1. Na2TiF6 (disodium hexafluorotitanate) [No. 162], neutral F vacancy (VF), 27-atom cell: DFT (LDA) net μ_spin per cell 1 Bohr magnetons, largest on-site spin moment 0.504 Bohr magnetons
2. Nb4VRu [No. 123], Pt replacing Ru (Pt_Ru), 1 in 4: AM05 N(E) within ~0.4 eV of E_F 0.978 states/eV per atom